DFT results

When the (102) surface of tetragonal Ag16B15Se32Tl [I-4] is calculated with DFT-r2SCAN (remark: may be polar), the E_surf is 0.25 J m⁻².
We ran DFT-r2SCAN on orthorhombic B2MnW [Amm2] and found that its net magnetization is 0.00 Bohr magnetons per atom.